ωB97X-D3(BJ) gives gaseous Nb(O)H(OiPr)2⁻ (doublet, anion of: hydridodiisopropoxooxoniobium) a spin population (Hirshfeld) of the terminal oxygen attached to the central niobium of -0.01, a spin population (Hirshfeld) of the terminal hydrogen attached to the central niobium of 0.03, a lowest Hirshfeld spin population on one isopropoxo ligand of 0.05 and a highest Hirshfeld spin population on one isopropoxo ligand of 0.07.